DFT results

Crystal & System & Method & Remark & Result \\
\hline
slab model of the antipolar orthorhombic Pbca ZrO$_{2}$ (011) surface (free-standing, 8 cation layers) & hkl in the 10.1 × 5.3 × 5.1 Å cell setting, 3 H$_{2}$O/74 Å² adsorbed on each face & one-shot HSE06 on r2SCAN+rVV10 orbitals and geometries & not checked against measurements; sensitive to the arrangement of H; the k-mesh can miss a band edge & depth of the valence band maximum below the higher of the two surface vacuum levels 7.43 eV; ionization energy of the surface with the lower vacuum level 7.40 eV; EA (higher-vacuum-level surface) 1.92 eV; electron affinity (EA) on the lower-vacuum-level side 1.89 eV; computed band gap (counting any surface states) 5.51 eV \\
slab model of the antipolar orthorhombic Pbca Hf$_{0.5}$Zr$_{0.5}$O$_{2}$ (100) surface (free-standing, 6 cation layers) & cations ordered in alternating Hf and Zr planes, 2 H$_{2}$O added to each face of the 27 Å² surface cell, Miller indices for a 10.0 × 5.2 × 5.1 Å cell & r2SCAN+rVV10 & not checked against measurements; sensitive to the arrangement of H; the k-mesh can miss a band edge & E$_{vac}$ − E$_{VBM}$ averaged over both surfaces 7.23 eV; mean electron affinity of the two faces 2.75 eV; computed band gap (counting any surface states) 4.48 eV \\
substrate-free HfO$_{2}$ film 5 cation layers thick, cut parallel to the ($\bar{1}$11) plane of the monoclinic P21/c crystal & pristine surfaces, ε$_{biaxial}$ = -1.5% & one-shot HSE06 on r2SCAN+rVV10 orbitals and geometries & not checked against measurements; the k-mesh can miss a band edge & E$_{vac}$ − E$_{VBM}$ averaged over both surfaces 7.69 eV; mean electron affinity of the two faces 2.27 eV; computed band gap (counting any surface states) 5.42 eV \\